the reaction Ru(cymene)(chd)* → Ru(chd)* + cymene* on Ru(10-15) precovered with 11.8 H per nm², 1.69 nm² cell, chd: 1,3-cyclohexadiene, cymene: p-cymene by harmonic transition-state theory on rev-vdW-DF2 (remark: this method missed its lab check on clean surfaces' barriers; the barrier may be far too high, as the path may not begin at the reactant's lowest pose; the barrier may be far too high, as the top wasn't joined to the reactant; no saddle, as the path falls straight to the products; may be too fast, as any rise to the separated fragments isn't counted) → log10 of the reactive sticking coefficient at 300 °C, neglecting site blocking by the layer 0.0
gas-phase ligand exchange Ti(N(CH3)2)2Cl2 + Si2H6 → TiH(N(CH3)2)Cl2 + CH3N(CH3)SiH2SiH3 by ωB97X-D3(BJ) → r(Ti–H) for the bond formed in the first product 1.67 Å, MBO(Ti–H) for the new bond in the first product 0.95, q_Ti (Hirshfeld, product 1) 0.43 e, Si–N internuclear separation for the new bond in the second-listed product 1.72 Å, Mayer bond order (MBO) of the newly formed Si–N bond in the second product 1.12, reaction-site Si charge in product 2 (Hirshfeld partitioning) 0.26 e
antimony interstitial in amorphous AlN, ensemble mean over amorphous models, lowest-energy site in each by PBEsol on r2SCAN geometries (remark: not checked against measurements; a learned potential made the glass) → trap level E_t − E_v (2+/+) 0.20 eV
Pd at the Σ13 (431)[-111] symmetric tilt grain boundary in bcc Mo, solute on the Mo site 3.5 Å away from the interface plane, boundary area of 1.01 nm² per solute atom by r2SCAN (remark: this method missed its lab check) → segregation energy relative to a substitutional site in bulk Mo (negative = favorable segregation) -0.17 eV
diamond cubic Si [Fd-3m], Bi on Si's site, charge 0, spin 1/2, about Td symmetry, nucleus: Si with 4 Si at 2.36 Å, 6.67 Å from the atom with the most spin, mean of 4 alike by HSE06 (remark: the cell is far too small for this state; the isotropic part lacks core polarization) → isotropic part of the ²⁹Si hyperfine tensor -6.39 MHz, ²⁹Si dipolar hyperfine coupling T (A∥ = a_iso + 2T) -0.08 MHz
gaseous SeCl(NHtBu)⁺, doublet, cation of: (tert-butylamido)chloroselenium by ωB97X-D3(BJ) (remark: the ion is at best metastable) → selenium–chlorine distance 2.097 Å, selenium–nitrogen distance 1.756 Å, Cl–Se–N angle 98 deg
amorphous indium gallium oxide with an atomic In:Ga ratio of 2:1, 15 O atoms (those within 4 Å of the defect) at an O vacancy holding one H (charge +1; as H on metal; the missing O was bonded to 3 In and 1 Ga; nearest metals In at 2.2 Å, In at 2.2 Å, In at 2.2 Å, Ga at 2.3 Å and Ga at 4.0 Å) by r2SCAN (remark: not checked against measurements; a learned potential made the glass; without the cell's charged background, about 0.2 eV higher per unit of positive charge) → site-averaged initial-state O 1s CLBE shift relative to the same sites without the defect 0.16 eV
hydroxylated α-cristobalite SiO2(101) (single silanols, 4.9 OH/nm²), reaction O-Ti(OEt)3* + H → O-Ti(OEt)2* + EtOH (ligand's removal by a hydrogen atom; following O-H* + Ti(OEt)4 → O-Ti(OEt)3* + EtOH; the grafted Ti is bonded to one O of the surface), simulation box cross-sectional area: 1.63 nm2 by r2SCAN+rVV10 → top of the slab's occupied states referenced to vacuum after the step once any gaseous product has left -3.63 eV, post-reaction slab LUMO (vs. vacuum, any volatile product removed) -2.04 eV, post-step minus pre-step surface dipole moment per cell (outward positive, any released gas excluded) -0.33 e Å